Simulation summary

At the r2SCAN level, B₂BaS₄ in Cccm shows a magnitude of CQ(B) of 0.119 MHz and a B NQR frequency ν_NQR (highest line) of 0.060 MHz.